Computed values

ordered In₀.₂₅Ga₀.₂₅Al₀.₅N in No. 160 / PET-OMAD-S (machine-learned potential) / volume per atom: 11.9 Å3/atom